Simulation summary

r2SCAN predicts that the (11-20) surface of MnRhSn in P63/mmc has a surface formation energy of 1.28 J m-2. r²SCAN+U gives beta-BiFeO3(120) in Pnma, #62 a surface formation energy of 0.75 J m-2. r²SCAN+rVV10 predicts that the (711) surface plane of Ag2Bi4O6(CO3) in Fmm2, #42 has a surface formation energy of 0.78 J m-2. r2SCAN gives the (0001) surface of K3NaBe2F8 in P-3m1 a surface formation energy of 0.40 J m-2. r2SCAN gives B6TeO12(110) in Pnnm, #58 a surface formation energy of 0.69 J m-2. r2SCAN gives intermetallic MgPt2Be2(310) in P4/mbm, #127 a surface formation energy of 1.68 J m-2. r2SCAN predicts that the (13-1) surface of Cr3Al2Ge4 in C2 has a surface formation energy of 1.11 J m-2. r2SCAN gives spinel ZnCo2O4(111) (non-spin-polarized) a surface formation energy of 2.33 J m-2. r2SCAN predicts that Sc4O5F2(112) in I4cm, #108 (remark: perhaps lowered by a distortion) has a surface formation energy of 1.30 J m-2. r2SCAN predicts that the (110) surface plane of Cs2LiTaO4 (cesium lithium tantalum oxide) in Pm-3n, #223 (remark: perhaps lowered by a distortion) has a surface formation energy of 0.11 J m-2. r2SCAN predicts that B2 CaPd(211) has a surface formation energy of 0.80 J m-2. r²SCAN+rVV10 gives the (13-1) surface of Cs2TeSeS in Cc a surface formation energy of 0.33 J m-2.